Crystal  Space group  System  Functional  Remark  Result
Ti₄Si₂CdSb₅  C2, monoclinic  close dopant pair  r2SCAN  -  closest separation of the Cd atom pair 3.238 Å
ZnCuRhLa  R3m, rhombohedral  (11-20) slab, 6.4 Å thick film  PBEsol  -  density of states within about 0.2 eV of the Fermi energy 0.491 states/eV per atom
GaZnBa  P6₃/mmc, hexagonal  (11-20) slab, 10.9 Å thick film  r2SCAN+SOC  -  computed Eg 0.00 eV
Ir₂Cr  -  (001) film, thickness ≈ 8 Å, indexed as {0001} in the underlying hexagonal cell, Au substituted for the outermost Ir  PBEsol  doubtful  work function φ 5.26 eV
β-magnesium molybdate  C2/m, monoclinic  W_Mo (site 2 of 2), substitution level 1/4  r2SCAN  -  ΔE_sub -0.69 eV
Al₄FeMn  P4/mmm, tetragonal  Cu_Mn, substitution level 1/4  MS-B86bl  -  density of states within about 0.4 eV of the Fermi energy 0.254 states/eV per atom; spin polarization around the Fermi energy -33.39 %; net spin magnetisation per cell 2.432 Bohr magnetons; maximum spin magnetic moment on a single atom 1.165 Bohr magnetons
Cd₇S₃SeTe₃  Cm, monoclinic  Bi_Te (site 1 of 3), substitution level 1/9  HSE06  doubtful  net spin magnetisation per cell 0.000 Bohr magnetons; maximum spin magnetic moment on a single atom 0.000 Bohr magnetons
Au₂SrP  I-4m2, tetragonal  (100) slab, 4.3 Å thick film  PBEsol  -  density of states within about 0.2 eV of the Fermi energy 0.507 states/eV per atom